r²SCAN ΔSCF on r²SCAN+rVV10 geometries run on OH-terminated α-cristobalite SiO₂(101) bearing 4.9 single Si–OH groups per square nanometer, surface O atom (bonded to Si, and to Hf of the adsorbate; 0.4 Å below the adsorbate-free surface's top heavy atom) beside the adsorbed product of the step O-Hf(C5H5)(NMe2)(OH)* + H2O → O-Hf(C5H5)(OH)2* + HNMe2 (earlier: HfCp(NMe2)3 binds at O-H and loses NMe2 as HNMe2, then H2O replaces the grafted group's NMe2 with OH, releasing HNMe2), coverage 0.61 per nm² (remark: its lab check passed, but had no case like this; the product may have lower forms) finished: O 1s binding energy (referenced to the vacuum level of the adsorbate-free surface, calibrated to one measured line) = 536.86 eV, ΔEB(O 1s) relative to the substrate line = -1.11 eV, O 1s initial-state shift vs. the substrate line = -0.50 eV, final-state relaxation term in BE(O 1s) − BE(substrate O 1s) = -0.61 eV
HSE06 on r²SCAN geometries run on amorphous InGaZnO4 (cooled at 3 K/ps), In atom (bonded to 4 O at 2.04 to 2.19 Å), defect-free, quenched sample 7 (remark: such values missed their lab check, which had only other elements; a learned potential made the glass) finished: quadrupole coupling constant C_Q of ¹¹⁵In = -332 MHz